- Bi₄AlBa₄ (P4₂/nmc): r²SCAN+rVV10 field gradient Vzz (Ba) -3.31 ×10²¹ V/m², field gradient's asymmetry (Ba) 0.82, quadrupole coupling size (Ba) 18.9 MHz, highest NQR line (Ba) 10.4 MHz, field gradient Vzz (Al) 0.27 ×10²¹ V/m², field gradient's asymmetry (Al) 0.00
- YCuGeTe3 (Pnma): r²SCAN+rVV10 field gradient Vzz (Y) 3.43 ×10²¹ V/m², field gradient's asymmetry (Y) 0.99, field gradient Vzz (Cu) -1.62 ×10²¹ V/m², field gradient's asymmetry (Cu) 0.93, quadrupole coupling size (Cu) 8.64 MHz, highest NQR line (Cu) 4.90 MHz
- HfSm₂S₅ (Pnma): r2SCAN meta-GGA field gradient Vzz (Hf) -12.0 ×10²¹ V/m², field gradient's asymmetry (Hf) 0.67, quadrupole coupling size (Hf) 978 MHz, highest NQR line (Hf) 200 MHz
- Pd₃Y₂Ca (P4/mmm): r2SCAN meta-GGA field gradient Vzz (Ca) -0.68 ×10²¹ V/m², field gradient's asymmetry (Ca) 0.00, quadrupole coupling size (Ca) 0.670 MHz, highest NQR line (Ca) 0.144 MHz, field gradient Vzz (Y) 0.99 ×10²¹ V/m², field gradient's asymmetry (Y) 0.00
- PdHgLiF₆ (P4₂nm): r2SCAN meta-GGA field gradient Vzz (Li) -0.092 ×10²¹ V/m², field gradient's asymmetry (Li) 0.45, quadrupole coupling size (Li) 0.089 MHz, highest NQR line (Li) 0.046 MHz
- ordered ZrRhCuIn₀.₅Al₀.₅ (P4̄m2): r2SCAN meta-GGA field gradient Vzz (In) 0.22 ×10²¹ V/m², field gradient's asymmetry (In) 0.00, quadrupole coupling size (In) 4.20 MHz, highest NQR line (In) 0.699 MHz, field gradient Vzz (Al) 0.17 ×10²¹ V/m², field gradient's asymmetry (Al) 0.00
- BeTh₂SiC (P2₁/m): r2SCAN meta-GGA field gradient Vzz (C) -0.81 ×10²¹ V/m², field gradient's asymmetry (C) 0.69
- ordered Mo₂In₀.₅Al₀.₅C (P6̄m2): r2SCAN meta-GGA field gradient Vzz (In) -20.3 ×10²¹ V/m², field gradient's asymmetry (In) 0.00, quadrupole coupling size (In) 379 MHz, highest NQR line (In) 63.1 MHz, field gradient Vzz (Al) -3.96 ×10²¹ V/m², field gradient's asymmetry (Al) 0.00
- AgMgPuCl6 (P-31c): r²SCAN+U field gradient Vzz (Ag) -0.37 ×10²¹ V/m², field gradient's asymmetry (Ag) 0.60, field gradient Vzz (Mg) 0.026 ×10²¹ V/m², field gradient's asymmetry (Mg) 0.81, quadrupole coupling size (Mg) 0.124 MHz, highest NQR line (Mg) 0.034 MHz
- KAgNpS3 (Cmcm): r2SCAN meta-GGA field gradient Vzz (K) 0.58 ×10²¹ V/m², field gradient's asymmetry (K) 0.26, quadrupole coupling size (K) 0.844 MHz, highest NQR line (K) 0.427 MHz, field gradient Vzz (Ag) -4.70 ×10²¹ V/m², field gradient's asymmetry (Ag) 0.16
- InRhLu (Pnma): r2SCAN meta-GGA field gradient Vzz (Lu) 8.54 ×10²¹ V/m², field gradient's asymmetry (Lu) 0.02, quadrupole coupling size (Lu) 721 MHz, highest NQR line (Lu) 154 MHz, field gradient Vzz (Rh) 8.22 ×10²¹ V/m², field gradient's asymmetry (Rh) 0.64
- Cu₄Mg₂Ca₃ (C2/m): r2SCAN meta-GGA field gradient Vzz (Mg) 2.23 ×10²¹ V/m², field gradient's asymmetry (Mg) 0.15, quadrupole coupling size (Mg) 10.7 MHz, highest NQR line (Mg) 3.20 MHz
- C₈H₁₆CdCl₄N₆O₂ (P1̄): r²SCAN+rVV10 field gradient Vzz (Cd) 4.80 ×10²¹ V/m², field gradient's asymmetry (Cd) 0.18
- Al₃S₃I (Pnma): r²SCAN+rVV10 field gradient Vzz (I) 52.4 ×10²¹ V/m², field gradient's asymmetry (I) 0.30, quadrupole coupling size (I) 872 MHz, highest NQR line (I) 257 MHz
- Zn₂Cd₂KAs₂P (R3̄m): r2SCAN meta-GGA field gradient Vzz (K) -1.62 ×10²¹ V/m², field gradient's asymmetry (K) 0.00, quadrupole coupling size (K) 2.35 MHz, highest NQR line (K) 1.18 MHz, field gradient Vzz (Cd) -4.98 ×10²¹ V/m², field gradient's asymmetry (Cd) 0.00
- C₂H₄Ba₂F₂O₆S₂ (P2₁/c): r²SCAN+rVV10 field gradient Vzz (S) -2.33 ×10²¹ V/m², field gradient's asymmetry (S) 0.42, quadrupole coupling size (S) 3.90 MHz, highest NQR line (S) 2.01 MHz, field gradient Vzz (F) -1.26 ×10²¹ V/m², field gradient's asymmetry (F) 0.95